Calculated properties

Within r2SCAN+rVV10, ordered HgSn$_{0.5}$Ge$_{0.5}$AsP [C2] is found to have an energy of mixing from Hg2SnGeP4 and Hg2SnGeAs4 in the I-4 structure of 5.037 meV/atom.